r2SCAN predicts that the CdGa₄Sb₄Se (010) surface (space group Imm2, orthorhombic) has a surface energy per unit area of 0.39 J m⁻².
the study of doping limits (r2SCAN+rVV10, against HSE06's band edges) predicts that wurtzite magnesium telluride (space group P6₃mc, hexagonal) has an n-type dopability limit below the conduction-band minimum (CBM) of 0.03 eV, a p-type Fermi-level pinning energy above the valence-band maximum of 0.21 eV and a larger of the n-type and p-type doping limits of 0.21 eV.
r2SCAN predicts that NaNbO3 (space group Pnma) has a shear modulus G of 48 GPa and a modulus of elasticity in tension of 116 GPa.
r2SCAN gives the Ta₃Al (100) surface (space group Pm3̄n, cubic) a r2SCAN-calculated energy of nondissociative adsorption of H₂O of -1.02 eV.
r2SCAN predicts that BaAgAs (space group P6₃/mmc, hexagonal) has a D_calc of 6.33 g/cc and an energy relative to competing phases of -77 meV atom⁻¹.
r2SCAN+rVV10 predicts that a neutral vacant silver site in Ag₄Sn₃Se₈ (space group P4₁32, cubic) has a change in net magnetic moment per vacancy of 0.00 Bohr magnetons.
r2SCAN+rVV10 gives the YMn₂O₅ (100) surface (space group Pbam, orthorhombic) a surface energy per unit area of 1.44 J m⁻².
r2SCAN+rVV10 predicts that Cs₂LiScCl₆ (space group Fm3̄m, cubic) has a ΔE_f of -2.47 eV/atom.
r2SCAN gives the Hf₂Ta₂Al₃ (112̄3) surface (space group P6/mmm, hexagonal) an electron work function of 3.95 eV.
the study of a defect (r2SCAN+rVV10, against HSE06's band edges) predicts that interstitial H in luzonite-type In3GaAs4 (space group P-43m) has a ΔH_f of the defect at E_F = E_VBM + E_g/2 in its most favorable growth limit of 1.56 eV.
r2SCAN gives the (001) surface of LiZrGe (space group P4/nmm) (remark: on (001), with the saddle 0.66 eV below the gas) an activation barrier E_a for dissociative adsorption of H₂O(g) calculated with the r2SCAN functional of 0.00 eV.
r2SCAN+rVV10 predicts that a neon interstitial in Hg₂CdTe₃ (space group Cc, monoclinic) has a Ne–host binding energy for a single guest atom of -0.40 eV, a V(host + one Ne atom) − V(host) of 8.1 Å3 and a total magnetic moment of the cell with one extra Ne atom relative to the pristine cell of 0.00 Bohr magnetons.
r2SCAN predicts that LiBaSb (space group P6₃/mmc, hexagonal) has an incompressibility of 32 GPa.
PBEsol gives Ti₅Te (space group C2/m, monoclinic) a ΔE_f of -0.24 eV/atom.
HSE06 gives Ag₃NSeO₃ (space group R3c, rhombohedral) (remark: or more) a HSE06 minimum direct CB1–CB2 splitting near the CBM of 3 eV.
rev-vdW-DF2 predicts that 1T-HfSe2 (space group P-3m1) has a D_calc of 7.48 g/cc and an energy relative to competing phases of -164 meV atom⁻¹. Experimentally, HfSe2 (P-3m1) has a density of 7.46 g/cm³.
r2SCAN+rVV10 predicts that SnSb2Te4 (space group R-3m) has a D_calc of 6.34 g/cc, an energy relative to competing phases of 0 meV atom⁻¹ and a cohesive energy E_c of 2.87 eV/atom. When it is measured, the density is 6.493 g/cm³ (trigonal, calculated from lattice parameters).
r2SCAN predicts that the (001) surface of Hf5ZrN3 (space group C2/m) has an electron work function of 4.04 eV.
r2SCAN predicts that Hf₃Zr₂N₄ (space group C2/m, monoclinic) has a D_calc of 10.91 g/cc, an energy relative to competing phases of 41 meV atom⁻¹, a cohesive energy E_c of 7.28 eV/atom and a DOS at the Fermi level of 0.33 per eV per atom.
r2SCAN gives the hafnium oxide (111) surface (space group Pca2₁, orthorhombic) (remark: may be polar) a surface energy per unit area of 1.65 J m⁻².
r2SCAN+rVV10 gives Hg₄TeSeS₂ (space group I4̄, tetragonal) a ΔE_f of -0.19 eV/atom.
r2SCAN predicts that Ba₄CoNbO₈ (space group Cmmm, orthorhombic) has a largest atomic magnetic moment of 2.88 Bohr magnetons, a μ_0M of 0.00 T and an energy gain of the FM state over the most stable alternative spin configuration of -20 meV per magnetic atom.
r2SCAN+rVV10 gives Cu₂MnTe₂ (space group P2/c, monoclinic) a magnetic moment of 0.00 μB per atom.
DD-r2SCANH with spin-orbit coupling gives MgSbF₅ (space group C2/c, monoclinic) an offset of the lowest direct gap above the band gap computed with DD-r²SCANH of 0.03 eV.